Ga2O3 (amorphous), Ga atom (bonded to 4 O at 1.83 to 1.88 Å), defect-free, quenched sample 8
functional: r2SCAN with semicore states
remark: such values missed their lab check; a learned potential made the glass
⁷¹Ga C_Q: -14.0 MHz

reaction Si2H6* + Br* → SiH3SiH2* + HBr* on Si-terminated Mo3Si(110) precovered with 7.4 Br per nm², 1.35 nm² cell
functional: r2SCAN+rVV10//rev-vdW-DF2
remark: the same calculation in rev-vdW-DF2 missed its lab check on clean surfaces' barriers; the layer rearranges into a higher form than its reference, and a lower one may exist; the barrier may be too low, as DFT didn't follow the whole path
activation energy relative to the separately adsorbed reactants: 1.46 eV

antiferrodistortive SrTiO3, Al dopant on a Ti site (Al_Ti), net spin 2 μB at charge +1 and 1 μB at charge 0
functional: DD-r2SCAN
remark: one charge is never the lowest (negative U); depends on the cell's size; may include a distortion of the host itself
ΔQ (+1/0): 2.27 amu^½ Å
maximum atomic displacement between charge states +1 and 0: 0.16 Å

Q³ α-cristobalite SiO2(101) surface (4.9 SiOH nm⁻²), band of the symmetric O-C stretch of CH bonded to two O (mixed with the bend of CH bonded to two O; one mode per cell) at the reacting site after the step O-HfCl3* + HCOOH → O-HfCl2(O2CH)* + HCl (earlier: HfCl4 binds at O-H and loses Cl as HCl), 1.6 nm² cell
functional: rev-vdW-DF2
remark: the product may have lower forms
mean length of the bonds involved in the stretch: 1.280 Å

single Mn adatom at a close-packed step of Al(100)
functional: r2SCAN+rVV10
remark: the adatom is metastable, as it's lower once it enters or rearranges the surface
nearest-neighbor Al distance at the step foot: 2.62 Å
absolute Hirshfeld spin magnetic moment at the base of the step: 4.26 Bohr magnetons

In-Ga-O in the amorphous phase (In:Ga at. ratio 2:1), O atom (neighbours Ga at 1.87 Å (which has 4 O), Ga at 1.92 Å (5 O), In at 2.10 Å (6 O); 2.48 Å from the defect) at an O vacancy (charge +2; the missing O was bonded to 1 In and 2 Ga; nearest metals Ga at 2.1 Å, In at 2.2 Å, Ga at 2.6 Å, Ga at 2.8 Å and In at 3.6 Å)
functional: DFT (r2SCAN)
remark: such values missed their lab check; a learned potential made the glass; includes a lasting rearrangement of the glass
nuclear quadrupole coupling constant C_Q of ¹⁷O: 5.26 MHz
quadrupole asymmetry parameter η: 0.30

Ti diffusion along the (10-12)[1-210] symmetric tilt grain boundary in hcp Ru
functional: DFT (PBEsol)
remark: the same calculation in r2SCAN missed its lab check; may depend on the cell's width
activation energy in the easiest direction minus the bulk value: -1.48 eV
lowest grain-boundary diffusion activation energy relative to bulk, including the segregation energy: -1.89 eV

(01-12) InF3 surface, ligand transfer F* + SnCl4 → Cl* + SnFCl3, which hands Cl to a top In atom (originally bonded to 6 F), 1.17 nm² cell
functional: rev-vdW-DF2//r2SCAN+rVV10
remark: r2SCAN+rVV10 missed its lab check on barriers; a higher saddle may lie on the way; a lower path may exist; the barrier may be largely the molecule's release from another site; the saddle may be that of another motion
barrier height measured from the adsorbed state: 0.85 eV
transition-state energy relative to the separated reactants: -0.35 eV
reverse activation barrier relative to an intermediate: 0.44 eV

H-passivated Si(100)-2×1 surface made up of H–Si–Si–H dimers, band of the antisymmetric C-H stretch of CH3 bonded to O (mixed with the symmetric C-H stretch of CH3 bonded to C; 2 modes per cell) at the reacting site after the step Si-H* + Hf(MeCp)2Me(OMe) → Si-Hf(MeCp)2(OMe)* + CH4, 1.2 nm² cell
functional: rev-vdW-DF2
remark: the product may have lower forms
mean length of the bonds involved in the stretch: 1.106 Å

cubic diamond (C), O–S complex (O_C–S_C), charge +1, spin 1/2, about Cs symmetry, nucleus: C with 3 C at 1.48 to 1.50 Å, with the most spin
functional: DD-PBE0 on HSE06 geometries
isotropic ¹³C hyperfine coupling constant: 163 MHz
dipolar ¹³C hyperfine coupling constant T (A∥ = a_iso + 2T): 75.8 MHz
Voronoi atomic spin population ρ: 0.645 electrons

Ni segregated at the Σ9 (114)[1-10] symmetric tilt grain boundary in fcc Rh, one solute atom per 1.23 nm²
functional: RPBE
remark: the same calculation in r2SCAN missed its lab check
E_seg,min (from a bulk Rh substitutional site, negative if bound): -0.21 eV

gaseous Ti(SiH3)(NMe2)3, name: tris(dimethylamido)(silyl)titanium
functional: ωB97M-V//ωB97X-D3(BJ)
remark: not checked against measurements
VIE: 8.01 eV
AIE (cation rearranges): 5.86 eV
adiabatic electron affinity Eea: 0.95 eV
anion vertical electron detachment energy (VEDE): 1.58 eV